HSE12 run on ordered Mg₀.₅Cd₀.₅Y₃Sn₂ (P4/mmm) finished: electronic DOS in a window of about ±0.4 eV centered on the Fermi energy = 0.517 states/eV per atom
BEEF-vdW run on MnFe5CoGe (P2/m) finished: electronic DOS in a window of about ±0.4 eV centered on the Fermi energy = 0.882 states/eV per atom, DOS spin polarization near EF = -8.45 %, largest on-site spin moment = 2.534 Bohr magnetons
r2SCAN run on AgAu8In3 (R3m) finished: electronic DOS in a window of about ±0.4 eV centered on the Fermi energy = 0.400 states/eV per atom
OFR2 run on Mn2CoSi3 (Cmmm), +4.5% uniaxial strain along [100] finished: electronic DOS in a window of about ±0.4 eV centered on the Fermi energy = 0.465 states/eV per atom, largest on-site spin moment = 1.974 Bohr magnetons
PBEsol run on Sr₄Hf₃RuO₁₂ (P4/mmm) finished: electronic DOS in a window of about ±0.4 eV centered on the Fermi energy = 0.187 states/eV per atom, DOS spin polarization near EF = -5.50 %, largest on-site spin moment = 0.985 Bohr magnetons
rVV10 run on C12H16Cl2AuN4O2 (P-1), +1.6% biaxial strain in the (001) plane, other dimensions held (remark: doubtful: the average over energy may be far from the value at the Fermi level itself, and can even change the other way) finished: electronic DOS in a window of about ±0.4 eV centered on the Fermi energy = 0.074 states/eV per atom
TASK run on BiMnO3 (C2/c), no spin finished: electronic DOS in a window of about ±0.4 eV centered on the Fermi energy = 1.014 states/eV per atom
PBEsol run on ordered Hf₀.₅Ti₀.₅Ag₅ (I4/mmm), uniaxial strain ∥ [001]: +1%, transverse dimensions constant finished: electronic DOS in a window of about ±0.4 eV centered on the Fermi energy = 0.564 states/eV per atom, strain energy = 0.882 meV/atom, applied uniaxial stress (σ > 0 for tension) = 1.523 GPa
AM05 run on KUCuS3 (Cmcm), +1% uniaxial strain along [001] finished: electronic DOS in a window of about ±0.4 eV centered on the Fermi energy = 1.020 states/eV per atom, DOS spin polarization near EF = 97.58 %, largest on-site spin moment = 1.980 Bohr magnetons
r2SCAN+rVV10 run on WTiO₄ (I4₁md), (001)-plane biaxial strain: +2.4% (remark: doubtful: the average over energy may be far from the value at the Fermi level itself, and can even change the other way) finished: electronic DOS in a window of about ±0.4 eV centered on the Fermi energy = 0.477 states/eV per atom
v2-sregTM run on TaW₄MoAs₆ (P3m1), uniaxial strain ∥ [0001]: +1.6%, transverse dimensions constant finished: electronic DOS in a window of about ±0.4 eV centered on the Fermi energy = 1.038 states/eV per atom
HSE06 run on Mn₂Fe₄CoNi₅ (Pmm2) finished: electronic DOS in a window of about ±0.4 eV centered on the Fermi energy = 0.378 states/eV per atom, DOS spin polarization near EF = -43.62 %, largest on-site spin moment = 3.753 Bohr magnetons
r2SCAN run on AgInSe₂ (R-3m) finished: electronic DOS in a window of about ±0.4 eV centered on the Fermi energy = 0.258 states/eV per atom
AM05 run on Pd₂As (Cmc2₁), (001)-plane biaxial strain: -1.2% finished: electronic DOS in a window of about ±0.4 eV centered on the Fermi energy = 0.383 states/eV per atom
revTPSS run on TaCrW (P-4m2) finished: electronic DOS in a window of about ±0.4 eV centered on the Fermi energy = 0.923 states/eV per atom
optB86b-vdW run on MgTiRh₄Zn₂ (P4/mmm), ordered, space group P4/mmm, 100% unlike pairs finished: electronic DOS in a window of about ±0.4 eV centered on the Fermi energy = 0.426 states/eV per atom